Relaxed structures from a DFT study of Ti substituting for Sc at the coincidence interface of Al3Sc(111) with Ru(0001)

They can include metastable forms and reference structures, such as a clean host or a free molecule. Learned potentials proposed many of the starting structures, and made any amorphous part.

A slab (Al54Ru52Sc17Ti), relaxed in r2SCAN with the first 25 atoms held:
124
Lattice="8.6688 5.0049 0 -8.6688 5.0049 0 0 0 33.41" pbc="T T F"
Ru -1.451 5.388 12.631
Ru 0.715 7.212 12.631
Ru -1.948 8.176 12.631
Ru -0.724 2.643 12.686
Ru -3.372 3.462 12.69
Ru 3.98 3.913 12.686
Ru -5.941 4.21 12.686
Ru 1.166 4.573 12.726
Ru 6.014 5.797 12.69
Ru -3.962 6.317 12.726
Ru 3.343 6.512 12.69
Ru 0.112 9.886 12.726
Ru 1.995 1.92 12.762
Al 3.46 2.649 14.802
Al -2.259 2.723 14.794
Al 0.631 2.825 14.802
Al 4.817 5.203 14.794
Al -6.775 5.292 14.802
Al 3.427 7.845 14.794
Al -0.731 5.261 14.937
Al -2.418 7.616 14.937
Al 0.465 7.899 14.937
Sc -3.725 5.145 14.993
Sc 7.647 5.262 14.993
Sc 2.063 5.365 14.993
Ti 1.332 4.604 4.819
Ru 0.135 5.839 6.448
Ru -1.108 1.167 6.501
Ru 3.56 2.297 6.484
Ru 0.858 2.96 6.453
Ru -1.799 3.843 6.486
Ru 5.526 4.227 6.499
Ru -4.451 4.617 6.503
Ru 2.989 5.033 6.453
Ru -7.117 5.383 6.498
Ru -2.443 6.56 6.499
Ru 4.897 6.911 6.503
Ru 2.231 7.701 6.487
Ru -0.416 8.444 6.498
Ru 2.023 1.919 8.529
Ru -0.694 2.694 8.529
Ru -3.349 3.467 8.527
Ru 3.983 3.827 8.53
Ru -5.989 4.236 8.522
Ru 1.318 4.601 8.516
Ru -8.66 5.003 8.516
Ru -1.364 5.358 8.521
Ru 6.004 5.763 8.525
Ru -4.012 6.164 8.518
Ru 3.318 6.551 8.54
Ru 0.701 7.303 8.518
Ru -1.992 8.097 8.507
Ru -1.085 1.122 10.609
Ru 3.534 2.325 10.633
Ru 0.873 3.05 10.609
Ru -1.795 3.833 10.623
Ru 5.551 4.248 10.607
Ru -4.441 4.657 10.617
Ru 2.848 4.986 10.607
Ru -7.096 5.386 10.614
Ru 0.192 5.75 10.576
Ru -2.461 6.58 10.577
Ru 4.89 6.926 10.594
Ru 2.234 7.689 10.624
Ru -0.418 8.459 10.578
Al 0.552 1.098 17.285
Al -3.779 3.57 17.306
Sc -0.881 3.574 17.293
Al 2 3.587 17.285
Sc 4.861 3.591 17.293
Al -5.237 6.096 17.285
Al -2.319 6.085 17.317
Al 0.549 6.119 17.317
Al 3.454 6.114 17.308
Al 6.307 6.101 17.309
Al -0.915 8.584 17.317
Sc 2.003 8.62 17.295
Al -0.896 1.932 19.669
Sc 1.993 1.929 19.658
Al -5.235 4.43 19.669
Al -2.332 4.426 19.676
Al 0.551 4.431 19.666
Al 3.439 4.429 19.668
Al 6.317 4.426 19.677
Al -3.787 6.934 19.668
Sc -0.897 6.934 19.668
Al 1.994 6.946 19.677
Sc 4.883 6.934 19.659
Al 0.546 9.438 19.666
Al -2.337 2.764 22.023
Al 0.548 2.766 22.035
Al 3.436 2.765 22.035
Al -6.678 5.271 22.037
Sc -3.794 5.273 22.044
Al -0.893 5.266 22.027
Sc 1.992 5.262 22.048
Al 4.876 5.267 22.026
Sc 7.776 5.274 22.046
Al -2.348 7.768 22.026
Al 0.545 7.777 22.026
Al 3.438 7.777 22.023
Al -3.795 3.634 24.419
Sc -0.911 3.61 24.351
Sc 4.889 3.612 24.351
Al -2.374 6.097 24.426
Al 0.565 6.088 24.425
Al 3.413 6.088 24.422
Al 6.35 6.098 24.423
Al -0.895 8.64 24.422
Sc 1.99 8.596 24.35
Al 0.57 1.115 24.539
Al 1.989 3.575 24.541
Al -5.26 6.121 24.535
Sc -0.903 6.948 26.717
Sc 4.876 6.949 26.712
Al -0.942 1.865 26.775
Al -5.151 4.45 26.771
Al 0.583 4.516 26.78
Al 3.391 4.517 26.776
Al -3.753 6.871 26.776
Al 0.456 9.45 26.776
Al -2.337 4.44 26.882
Al 6.309 4.44 26.885
Al 1.988 6.96 26.883
